Within LDA on PBEsol geometries, antisite disorder in Cu2Al3 (space group P-3m1) (long-range order parameter 0.00, where 1 is ordered and 0 random) (remark: the lattice partly rebuilt itself on relaxing; a cell changed shape, which a film might not allow; not fully relaxed) is found to have a density of states at the Fermi level of 0.31 states/(eV atom) and an energy above the perfect crystal of 0.128 eV/atom. Within hybrid DFT (HSE06), a P interstitial defect (P(i)) in α-aluminum oxide (space group No. 167) (defect charge of -1) is found to have an on-site force constant of P (softest direction) of 18.6 eV/Å², an on-site force constant of P (intermediate direction) of 37.5 eV/Å² and an on-site force constant of P (stiffest direction) of 42.6 eV/Å². a bilayer of GaSe-type Ga2SeTe (Se-Ga-Ga-Te from the bottom) on GaSe-type Ga2SeTe (Te-Ga-Ga-Se from the bottom) in AbbA BaaB stacking (sites lettered from the bottom, anions in capitals) was studied in rev-vdW-DF2 (remark: not checked against measurements; sensitive to the choice of valence shells), where its interlayer spacing between the facing atomic planes equals 3.205 Å. the reaction Mo((CH3)3CN)2(N(CH3)2)2* → Mo((CH3)3CN)2(CH3NCH2)(N(CH3)2)* + H* on Mo(321) precovered with 7.8 O per nm² (surface cell area 1.67 nm²) was studied in harmonic transition-state theory on rev-vdW-DF2 (remark: this method missed its lab check on clean surfaces' barriers; the layer rearranges into a higher form than its reference, and a lower one may exist; it may split as it lands; may be too fast, as any rise to the separated fragments isn't counted), where its log10 of the forward rate constant in s⁻¹ (200 °C) equals 6.1, its log10 of the forward rate constant in s⁻¹ (300 °C) equals 7.4 and its log10 of the forward rate constant in s⁻¹ (400 °C) equals 8.3. gaseous CuCp(C2H4) (name: (cyclopentadienyl)(ethylene)copper) was studied in G0W0@ωB97X-D3(BJ)//ωB97X-D3(BJ) (remark: not checked against measurements), where its binding energy of occupied level 7 (counted from the highest, with levels of like energy grouped) equals 12.6 eV, its binding energy of occupied level 8 (counted from the highest, with levels of like energy grouped) equals 13.2 eV, its binding energy of occupied level 9 (counted from the highest, with levels of like energy grouped) equals 13.3 eV, its binding energy of occupied level 10 (counted from the highest, with levels of like energy grouped) equals 13.5 eV, its binding energy of occupied level 11 (counted from the highest, with levels of like energy grouped) equals 15.3 eV and its binding energy of occupied level 12 (counted from the highest, with levels of like energy grouped) equals 16.6 eV. Within r2SCAN on HSE06 geometries, Y substituting for Al adjacent to Ge substituting for Al (YAl–GeAl) in AlN (aluminum nitride) (charge 0, spin 1/2, about C1 symmetry, nucleus: Al with 4 N at 1.87 to 1.90 Å, 3.17 Å from the atom with the most spin) (remark: this charge is never the stable one; the isotropic part lacks core polarization) is found to have an isotropic ²⁷Al hyperfine coupling a of 21.7 MHz and an axial ²⁷Al hyperfine coupling b (A∥ = a + 2b) of 1.71 MHz. a parallel-stacked MgCl2 (top)/SnS2 (bottom) bilayer in the AbC BcA configuration (stacking written from the bottom layer up, anion sites capitalized, lattice mismatch fully accommodated by strain) was studied in r2SCAN+rVV10 (remark: not checked against measurements), where its valence band maximum relative to the vacuum above (at 0.28 of the way from Γ to M) equals -7.014 eV, its share of the valence band maximum on layer 1 from the bottom equals 100 %, its share of the valence band maximum on layer 2 from the bottom equals 0.00 %, its conduction band minimum relative to the vacuum above (at M) equals -5.082 eV, its share of the conduction band minimum on layer 1 from the bottom equals 100 % and its share of the conduction band minimum on layer 2 from the bottom equals 0.00 %. The band of the C-C stretch of CH bonded to two C and Ir (mixed with the C-C stretch of C bonded to three C; one mode per cell) at the reacting site after the step Pt(MeCp)Me3 → Pt(MeCp)Me2* + Me* on clean (111) surface of iridium (cell area 1.0 nm²) was studied in rev-vdW-DF2 (remark: other bonds also changed, which the equation doesn't show; the product may have lower forms), where its mean length of the stretching bonds equals 1.449 Å. A surface O atom (bonded to O and 4 La; 2.2 Å below the adsorbate-free surface's top heavy atom) beside reacted F2 (split into 2 × F (on La)) on bare (0001)-oriented slab of hexagonal La2O3 (coverage = 0.83/nm2) was studied in r2SCAN+rVV10 (remark: other products may be lower), where its bond length O-O equals 1.48 Å, its shortest bond length O-La equals 2.61 Å and its longest bond length O-La equals 2.86 Å. initially clean Rh(111) after adsorption of 4.0 S atoms per nm² (0.75 nm² surface cell) was studied in r2SCAN+rVV10 (remark: r2SCAN+rVV10's magnetism here may be an artefact), where its mean Bader charge before the modification (surface Rh bonded to 1 S of the added atoms) equals -0.05 e, its mean Bader charge after the modification (surface Rh bonded to 1 S of the added atoms) equals 0.06 e, its mean length of the intact back bonds to Rh before the modification (surface Rh bonded to 1 S of the added atoms) equals 2.668 Å and its mean length of the intact back bonds to Rh after the modification (surface Rh bonded to 1 S of the added atoms) equals 2.692 Å. Within r2SCAN molecular dynamics, one impact of a neutral 75 eV Ar atom on F-passivated 2×1 Si(100) surface with each dimer atom capped by a single F (impinging along the normal 0.1 Å from the centre of the widest gap in the top atoms, path 1.89 Å from Si at depth 1.2 Å and 0.15 Å from Si at depth 2.5 Å below the top, 0 K substrate) (remark: not checked against measurements; the slab is thin for this impact; one trajectory, not a mean) is found to have a kinetic energy of the Si ejected from the back of 45.32 eV and an exit angle of the Si ejected from the back (from the normal) of 8 degrees. Within DFT (r2SCAN), a Zn atom (bonded to 4 O; 2.95 Å from the defect) at an O vacancy (charge +2; the missing O was bonded to 2 In and 1 Zn; nearest metals Zn at 2.2 Å, In at 2.6 Å, In at 2.6 Å, Zn at 2.9 Å and In at 3.1 Å) in amorphous In-Ga-Zn oxide (In:Ga:Zn = 3:1:2) (remark: such values missed their lab check; a learned potential made the glass) is found to have a quadrupole coupling C_Q of ⁶⁷Zn of 19.9 MHz and a field-gradient asymmetry η of 0.32.